First-principles data

Formula & Symmetry & Functional & Result \\
\hline
IIn7MoSb15Sn4Zn4 & P1 & r2SCAN+rVV10 & crystallographic density D_x 5.77 g/cm^3; energy above the convex hull of competing phases 105 meV per atom; E_coh 2.82 eV per atom \\
Cs6Sb2TeZn & R-3m & r2SCAN+rVV10 & crystallographic density D_x 3.83 g/cm^3; energy above the convex hull of competing phases 8 meV per atom; E_coh 2.22 eV per atom \\
S3Se4Ta21 & Cm & DFT-r2SCAN & crystallographic density D_x 13.76 g/cm^3; energy above the convex hull of competing phases 92 meV per atom; E_coh 7.02 eV per atom; density of states at the Fermi level 0.62 per eV per atom \\
lithium beryllium sulfide Li2BeS2 & Ibam & DFT-r2SCAN & crystallographic density D_x 1.96 g/cm^3; energy above the convex hull of competing phases 72 meV per atom; E_coh 3.90 eV per atom \\